Computed values

GGA-PBE run on Si₂GeC in P4̄m2, no. 115 (remark: doubtful: it includes the strain energy of another functional's geometry) finished: energy relative to the composition-weighted average of SiGe and SiC in their F4̄3m forms = 428.8 meV/atom